Simulation summary

Crystal; Space group; Functional; Density of states within about 0.2 eV of the Fermi level [states/eV per atom]; Spin polarisation near the Fermi level [%]; Largest spin moment on one atom [μB]
Fe2Ni3; Immm, no. 71; DFT-LDA; 0.889; -62.02; 2.611